First-principles data

Within r²SCAN, PbCd3Se4 (space group Cm) is found to have a directional harmonic mean hole mass ⟨1/m_h*⟩⁻¹ of 0.735 m₀, a G_VRH of 9.09 GPa, a VRH-averaged elastic modulus E of 24.91 GPa, an isotropic Poisson ratio (VRH) of 0.370, an aggregate compressional wave velocity V_P of 2.695 km s⁻¹ and a transverse elastic wave velocity in the polycrystal of 1.224 km s⁻¹.

MgCdSeTe (space group Cc, no. 9) was studied in DFT-LDA, where its directional harmonic mean hole mass ⟨1/m_h*⟩⁻¹ equals 0.263 m₀.

In2SeS (space group Pmn21, no. 31) was studied in GGA-PBEsol (remark: doubtful: it relaxed to a cell whose proportions differ from the given one's by over 8%), where its directional harmonic mean hole mass ⟨1/m_h*⟩⁻¹ equals 0.290 m₀, its G_VRH equals 19.96 GPa, its VRH-averaged elastic modulus E equals 49.79 GPa, its isotropic Poisson ratio (VRH) equals 0.247 and its aggregate compressional wave velocity V_P equals 3.199 km s⁻¹.

Within MS0, Y2O2BrI (space group P4mm, no. 99) (remark: doubtful) is found to have a directional harmonic mean hole mass ⟨1/m_h*⟩⁻¹ of 0.736 m₀.

Within MS1, a sheet of HfSHBr (space group R3m) (1 layer) is found to have a directional harmonic mean hole mass ⟨1/m_h*⟩⁻¹ of 0.593 m₀.

Rb2MgCdF6 (space group Fm-3m, no. 225) was studied in BLYP+D3(BJ) (remark: doubtful), where its directional harmonic mean hole mass ⟨1/m_h*⟩⁻¹ equals 2.628 m₀.

Within r2SCAN+D3(BJ)-ATM+SOC, 1T-PtS2 (space group P-3m1) is found to have a directional harmonic mean hole mass ⟨1/m_h*⟩⁻¹ of 0.619 m₀.

Pt2S3Se (space group C2/m, no. 12) was studied in OFR2 (remark: doubtful), where its directional harmonic mean hole mass ⟨1/m_h*⟩⁻¹ equals 0.965 m₀.

Within r²SCAN, Bi4YIn3O12 (space group P1, no. 1) (remark: doubtful) is found to have a directional harmonic mean hole mass ⟨1/m_h*⟩⁻¹ of 2.628 m₀.

Within r²SCAN, PdPtAg2O4 (space group P2/m, no. 10) (remark: doubtful: the gap is so narrow that the bands may be inverted) is found to have a directional harmonic mean hole mass ⟨1/m_h*⟩⁻¹ of 0.655 m₀.

SrSiV2O8 (space group P-3, no. 147) was studied in GGA-PBEsol (remark: doubtful), where its directional harmonic mean hole mass ⟨1/m_h*⟩⁻¹ equals 1.794 m₀.

Within r2SCAN+rVV10, ZnMoF6 (space group C2/m) (remark: doubtful) is found to have a directional harmonic mean hole mass ⟨1/m_h*⟩⁻¹ of 6.282 m₀.

WMo2S4Te2 (space group Cm, no. 8) was studied in rev-vdW-DF2, where its directional harmonic mean hole mass ⟨1/m_h*⟩⁻¹ equals 1.056 m₀.

GaAlSSe2 (space group Cc, no. 9) was studied in GGA-PBEsol, where its directional harmonic mean hole mass ⟨1/m_h*⟩⁻¹ equals 0.487 m₀, its G_VRH equals 21.71 GPa, its VRH-averaged elastic modulus E equals 53.22 GPa, its isotropic Poisson ratio (VRH) equals 0.226 and its aggregate compressional wave velocity V_P equals 3.890 km s⁻¹.

Ca2YAgSe4 (space group P2/m) was studied in r²SCAN, where its directional harmonic mean hole mass ⟨1/m_h*⟩⁻¹ equals 0.571 m₀, its G_VRH equals 29.47 GPa, its VRH-averaged elastic modulus E equals 75.68 GPa, its isotropic Poisson ratio (VRH) equals 0.284, its aggregate compressional wave velocity V_P equals 4.469 km s⁻¹ and its transverse elastic wave velocity in the polycrystal equals 2.455 km s⁻¹.

CsHg2InSe4 (space group I222, no. 23) was studied in GGA-PBEsol (remark: doubtful), where its directional harmonic mean hole mass ⟨1/m_h*⟩⁻¹ equals 1.184 m₀.

Within r²SCAN, a nanosheet of Bi2O2BrI (space group P4mm, no. 99) (1-layer) is found to have a directional harmonic mean hole mass ⟨1/m_h*⟩⁻¹ of 0.457 m₀.

CaMoO4 (space group P4/nbm, no. 125) was studied in WC (remark: doubtful), where its directional harmonic mean hole mass ⟨1/m_h*⟩⁻¹ equals 1.996 m₀.

Within optB88-vdW, Li2AgI3 (space group Cmc21, no. 36) is found to have a directional harmonic mean hole mass ⟨1/m_h*⟩⁻¹ of 0.992 m₀, a G_VRH of 3.58 GPa, a VRH-averaged elastic modulus E of 10.09 GPa, a maximum zone-centre vibrational frequency of the computational cell of 318.9 cm-1, a ΔE_mix vs. P63mc AgI and P63mc LiI of 0.622 meV atom⁻¹ and an isotropic Poisson ratio (VRH) of 0.408.

Within PBEsol+D3, Tl2AlGaSe4 (space group I-42m, no. 121) is found to have a directional harmonic mean hole mass ⟨1/m_h*⟩⁻¹ of 0.468 m₀, a G_VRH of 19.83 GPa, a VRH-averaged elastic modulus E of 50.59 GPa, a maximum zone-centre vibrational frequency of the computational cell of 369.9 cm-1, an isotropic Poisson ratio (VRH) of 0.276 and an aggregate compressional wave velocity V_P of 3.070 km s⁻¹.

Ga2AlAs3 (space group Cc) was studied in DFT-LDA, where its directional harmonic mean hole mass ⟨1/m_h*⟩⁻¹ equals 0.134 m₀.

Within GGA-PBEsol, Cd4HgS2Se3 (space group Cm, no. 8) is found to have a directional harmonic mean hole mass ⟨1/m_h*⟩⁻¹ of 0.113 m₀.

Na2InGaSe4 (space group I-4, no. 82) was studied in r²SCAN, where its directional harmonic mean hole mass ⟨1/m_h*⟩⁻¹ equals 0.557 m₀.

Within r2SCAN+rVV10, CoPbO6At (space group P312, no. 149) is found to have a directional harmonic mean hole mass ⟨1/m_h*⟩⁻¹ of 1.999 m₀.

SrCaMg4O6 (space group C2, no. 5) was studied in vdW-DF-cx, where its directional harmonic mean hole mass ⟨1/m_h*⟩⁻¹ equals 0.970 m₀.

Within r2SCAN+SOC, MgCdSSe (space group Pm, no. 6) (remark: doubtful) is found to have a directional harmonic mean hole mass ⟨1/m_h*⟩⁻¹ of 0.748 m₀.

Within r²SCAN, CdInGaSe2Te2 (space group C2, no. 5) is found to have a directional harmonic mean hole mass ⟨1/m_h*⟩⁻¹ of 0.293 m₀.

A nanosheet of PbO (space group P63mc, no. 186) (4 layers thick) was studied in TASK, where its directional harmonic mean hole mass ⟨1/m_h*⟩⁻¹ equals 2.089 m₀.

Within DFT-LDA, AcScTeO6 (space group P312, no. 149) is found to have a directional harmonic mean hole mass ⟨1/m_h*⟩⁻¹ of 1.527 m₀.

AgAu2VSe4 (space group P-42m, no. 111) was studied in GGA-PBEsol, where its directional harmonic mean hole mass ⟨1/m_h*⟩⁻¹ equals 0.407 m₀ and its maximum zone-centre vibrational frequency of the computational cell equals 289.5 cm-1.

Within PBEsol+D3(BJ), In4TeSe2S (space group Pm, no. 6) is found to have a directional harmonic mean hole mass ⟨1/m_h*⟩⁻¹ of 0.155 m₀.

KVCl6 (space group F-43m, no. 216) was studied in DFT-LDA (remark: doubtful), where its directional harmonic mean hole mass ⟨1/m_h*⟩⁻¹ equals 1.910 m₀.